r2SCAN gives LaCu₂Si₂ (I4/mmm) an energy of formation of -0.61 eV/atom.

r²SCAN+U predicts that Sr2Cr2O7 (C2/m) has an energy of formation of -2.45 eV/atom.